DFT results

crystal; space group; system; functional; remark; result
Cr2Te2S; Pbcn; (011) surface; r²SCAN+rVV10; -; surface energy σ 0.8 J m-2
trigonal CuCo₃O₄; P-3m1, trigonal; -; r²SCAN+U; -; "site magnetic moment (max.) 2.62 Bohr magnetons; magnetisation μ0M 0.28 T; abs((N_↑ − N_↓)/(N_↑ + N_↓)) at EF 99 %; ferromagnetic stabilization energy relative to the lowest competing magnetic order -4 meV per magnetic atom"
orthorhombic LaZn₂; Imma, orthorhombic; -; r2SCAN meta-GGA; -; "mass density 6.75 g/cm^3; energy relative to competing phases -47 meV/atom; cohesive energy 2.69 eV atom⁻¹; N(EF) 0.87 per eV per atom"
MnFe5Ga2N8; P-42m; -; r2SCAN meta-GGA; -; ΔEf -0.3 eV atom⁻¹
tetragonal W₂Mo₂Mn; P4/nmm, tetragonal; -; r2SCAN meta-GGA; -; magnetic moment per atom 0.0 μB/atom
GeTa2O7; P42/mmc; -; r²SCAN+rVV10; -; calculated minimum direct band gap 2.20 eV
orthorhombic Fe₂Ti₈O₁₉; Amm2, orthorhombic; -; r²SCAN+U; -; bulk modulus B 178 GPa
trigonal CrTeI; P3m1, trigonal; -; HSE06 hybrid DFT; -; calculated minimum direct band gap 1.68 eV
orthorhombic TiMnSi₄; F222, orthorhombic; -; r2SCAN meta-GGA; -; "shear modulus G 111 GPa; modulus of elasticity in tension 261 GPa"
orthorhombic CrMn₇BeAl₃B₈; Pmm2, orthorhombic; -; r2SCAN meta-GGA; the magnetic order is undecided; site magnetic moment (max.) 2.35 Bohr magnetons
orthorhombic Zr₂VCrAs₂; Pmc2₁, orthorhombic; -; r2SCAN meta-GGA; -; "mass density 7.16 g/cm^3; energy relative to competing phases 63 meV/atom; cohesive energy 5.08 eV atom⁻¹; N(EF) 0.28 per eV per atom"
triclinic MgCO₃·5H₂O; P1, triclinic; -; HSE06 hybrid DFT; -; calculated E_gap 6.5 eV
orthorhombic Ag₂Zn₃SiAs₄; Pmma, orthorhombic; -; r²SCAN+rVV10; -; magnetic moment per atom 0.0 μB/atom
hexagonal NbMn₂GaC₂; P6₃/mmc, hexagonal; -; r2SCAN meta-GGA; -; bulk modulus B 171 GPa
monoclinic Rh₂Si₂Se; P2₁, monoclinic; -; r²SCAN+rVV10; -; "mass density 6.51 g/cm^3; energy relative to competing phases 60 meV/atom; cohesive energy 5.49 eV atom⁻¹; N(EF) 0.23 per eV per atom"
rhombohedral Co₃Rh₅; R-3m, rhombohedral; double counting: fixed, bands: r2scan, kelvin: 600; r²SCAN+DMFT at 600 K with a fixed double counting, paramagnetic; -; "DMFT gap in the paramagnetic phase 0.0 eV; largest screened local moment along one axis from paramagnetic DMFT 0.73 Bohr magnetons; maximum DMFT instantaneous local moment √⟨m_z²⟩ 1.63 Bohr magnetons"